We ran SCAN on Si3Ge2C3 (Fmm2) and found that its energy relative to the composition-weighted average of Si3Ge and GeC3 in their P-4m2 forms is -163.0 meV atom⁻¹.